| Formula | Symmetry | System | Functional | Remark | Result |
|---|---|---|---|---|---|
| ZrTi2Sr3O9 | P-3m1, trigonal | - | DFT-HSE06 | without LO-TO splitting | maximum zone-center phonon frequency (no LO-TO splitting) 865 cm^-1 |
| Hf3CO2 | Immm | +2% biaxial strain in the (001) plane, other dimensions held | DFT-r2SCAN | without LO-TO splitting | maximum zone-center phonon frequency (no LO-TO splitting) 682 cm^-1 |
| BaSrZr2O6 | Imm2 | - | HSE06+BSE | - | binding energy of the lowest Q = 0 exciton 0.519 eV; refractive index at 589 nm including excitonic effects 2.212 |
| Ti2Pd2Zn2InAl | P-4m2 | - | DFT-PBEsol | - | electronic DOS in a window of about ±0.2 eV centered on the Fermi energy 0.492 states/eV per atom; Hill shear modulus 37.95 GPa; Hill-averaged Young's modulus 104.3 GPa; second-order elastic constant C11 227.0 GPa; second-order elastic constant C12 58.97 GPa; second-order elastic constant C13 129.5 GPa |
| AgPdLu2 | P4/mmm, tetragonal | with the lattice vectors of Y2PdAg | PBEsol+DMFT | - | max. long-lived d moment (PM state) 0.022 μB; max. instantaneous d moment 0.763 μB; effective mass enhancement 1.004 |
| TaAlCa2O6 | Fm-3m, cubic | - | DFT-PBEsol | - | lowest q = 0 optical phonon frequency ν_opt (minus sign if imaginary) -198.4 cm^-1; ⟨ε∞⟩ 4.417; long-wavelength index of refraction (isotropic average) 2.102; ne − no 0.000 |
| AuMnSc2C | P4/mmm, tetragonal | 4 GPa | HSE03 | not the ground state | electronic DOS in a window of about ±0.2 eV centered on the Fermi energy 0.324 states/eV per atom; spin polarisation of the electronic states near the Fermi level 20.47 %; max. atomic spin moment ms 3.584 μB |
| Ta3Ge4Si2 | C222, orthorhombic | - | DFT-PBEsol | - | theoretical energy gap 0.00 eV |
| Mo4HfSe9Te | P3m1, trigonal | - | DFT (LDA) | - | electronic DOS in a window of about ±0.4 eV centered on the Fermi energy 0.527 states/eV per atom |
| In2Co3Ge2 | Immm, orthorhombic | - | HSE03 | - | electronic DOS in a window of about ±0.2 eV centered on the Fermi energy 0.335 states/eV per atom |
| Lu3GaSiGe3O14 | C2/m | - | DFT-r2SCAN | - | mean interatomic distance between lutetium and its 2 nearest neighbouring atoms 2.179 Å; mean interatomic distance between gallium and its 2 nearest neighbouring atoms 1.846 Å |
| Mg2BeHgZn2Te3S3 | P1 | - | r2SCAN+D4 | doubtful: it includes the strain energy of another functional's geometry | ΔH_mix relative to Mg2BeHgZn2Te6 (C2) and Mg2BeHgZn2S6 (C2) 39.97 meV per atom |
| NiMoTi2 | P4/mmm, tetragonal | - | DFT-PBEsol | - | second-order elastic constant C13 113.1 GPa; second-order elastic constant C33 286.8 GPa; second-order elastic constant C44 40.15 GPa; polycrystalline Poisson's ratio ν (Hill average) 0.371; longitudinal wave speed cL in a polycrystal 5.754 km s⁻¹; isotropic aggregate VS 2.609 km s⁻¹ |
| niobium diarsenide | C2/m, monoclinic | biaxially strained by +0.5% in the (001) plane | r2SCANh+SOC | - | strain energy 0.836 meV per atom; ⟨σ∥⟩ (tension positive) 1.484 GPa |
| LiVN2 | I-42d | - | DFT-PBEsol | - | lowest q = 0 optical phonon frequency ν_opt (minus sign if imaginary) 266.3 cm^-1; ⟨ε∞⟩ 9.454; long-wavelength index of refraction (isotropic average) 3.075; ne − no 0.471 |
| ZrHf2Se5S | Cm, monoclinic | - | DFT-r2SCAN | - | harmonic mean of the directional hole effective masses 0.663 m₀; highest zone-center phonon frequency of the computed cell 332.1 cm^-1; ΔH_mix relative to Hf2ZrS6 (Cm) and Hf2ZrSe6 (Cm) 1.093 meV per atom |